Calculated properties

Compound & Space group & System & experiment & Method & Result \\
\hline
GaAs & Pnnm, orthorhombic & - & - & r2SCAN+rVV10 & net moment 0.00 μB/atom \\
LaGeTaO$_6$ & P312, trigonal & - & - & r2SCAN & shear modulus 60 GPa; Young's modulus 158 GPa \\
Mg$_5$In$_2$Ga & I4/mcm, tetragonal & (301)-oriented surface & - & r2SCAN & work function 3.81 eV \\
CsAu$_2$In$_3$ & P$\bar{3}$m1, trigonal & - & - & r2SCAN & shear modulus 12 GPa; Young's modulus 31 GPa \\
Sr2Fe2O5 & Pbam & (110) surface & - & r2SCAN & ionization energy 4.36 eV \\
Cu$_2$ZnGeTeS$_3$ & Cm, monoclinic & - & - & AMSET without the carriers' screening of phonons (r2SCAN's bands fitted to HSE06's, with spin-orbit coupling) & share of polar phonons in the pure crystal's scattering of holes at 600 K 92 %; ratio of the best axis's peak power factor with holes at 600 K by AMSET to the worst axis's at that doping 20.4; peak power factor with holes at 600 K by AMSET along the best axis 55.9 μW/(cm K²); conductivity with 10¹⁹ holes per cm³ at 600 K by AMSET 32 S/cm; mobility with 10¹⁹ holes per cm³ at 600 K by AMSET 20 cm²/(V s) \\
Ga4Al2O9 & P-3c1 & - & - & HSE06 & computed least direct gap 5.73 eV; computed band gap with spin-orbit coupling 5.58 eV; density 5.72 g/cm³; energy above competing phases 27 meV/atom \\
CsGeCl3 & I-43m & carriers: holes & - & HSE06 & hole mass in HSE06, in the lightest direction 0.22 mₑ; hole mass in HSE06, in the heaviest direction 0.22 mₑ; assured density-of-states mass of the holes in HSE06 0.21 mₑ; complexity factor of the holes in HSE06 0.9; assured complexity factor of the holes in HSE06 0.9; least vertical distance from the holes' band to the next, near its edge, in HSE06 2.05 eV \\
Ag$_3$Sn$_4$SiP$_6$ & I$\bar{4}$2m, tetragonal & - & - & r2SCAN & bulk modulus 64 GPa \\
Na$_2$Si$_2$O$_5$ & P2$_1$/c, monoclinic & - & density = 2.57 g/cm³ (low-temperature form) & r2SCAN & density 2.60 g/cm³; energy above competing phases -11 meV/atom; cohesive energy 5.58 eV/atom \\
Ta$_{12}$C$_7$N & P1, triclinic & - & - & r2SCAN & resistivity times mean free path 16.9 10⁻¹⁶ Ω m²; resistivity times mean free path, along the best axis 11.8 10⁻¹⁶ Ω m²; resistivity times mean free path, along the worst axis 22.0 10⁻¹⁶ Ω m²; spin polarisation of the current, negative for the minority spin 0.00 % \\
AlB2-type TaB$_2$ & P6/mmm, hexagonal & - & density = 12.54 g/cm³ (hexagonal, theoretical density from lattice), cohesive energy = 502.9 kcal/mol (derived from formation enthalpy at 298 K) & r2SCAN & density 12.30 g/cm³; energy above competing phases 66 meV/atom; cohesive energy 7.42 eV/atom; states at Fermi level 0.31 per eV per atom \\
BaSi2 & I41/amd & spin-orbit: if heavy & - & r2SCAN with the coupling to phonons & Sommerfeld coefficient γ in r2SCAN, with any correction for spin-orbit coupling 3.32 mJ/(mol K²) \\
Sc2SiI2 & R-3m & - & - & HSE06+D3 & energy of formation -1.18 eV/atom \\
Ti$_4$GeB$_4$N & P$\bar{6}$m2, hexagonal & - & - & r2SCAN & net moment 0.00 μB/atom \\
Ta3Be2GaC & Fd-3m & - & - & r2SCAN & phonon-limited resistivity at 300 K 137.2 μΩ cm \\